ωB97M-V//r²SCAN+rVV10 predicts that the reaction SiH4(g) + H* → SiH3* + H2(g) (exchange with a surface group; the molecule's Si atom gives one of its own H atoms to the leaving group, and takes the surface's) at a surface Si atom at a step's edge on hydrogen-covered silicon (001)-2×1 surface containing nonrebonded SB steps (cell cross-section 4.73 nm² parallel to the surface) (remark: not checked against measurements) has an adsorption energy before reaction (negative if bound) of -0.24 eV, a reaction energy ΔE, separated reactants → separated products of 0.03 eV, an energy of reaction from isolated reactants to adsorbed products, before any product desorbs of -0.01 eV and an E_des of the gaseous product of 0.04 eV.